Calculated properties

| Formula | Space group | Functional | Photon energy at which the absorption coefficient reaches 1 μm⁻¹ [eV] |
|---|---|---|---|
| Ca3AsP | No. 148 | r²SCAN+rVV10 with independent particles and r²SCAN+rVV10's gap, where absorption reaches 1 per μm | 1.90 |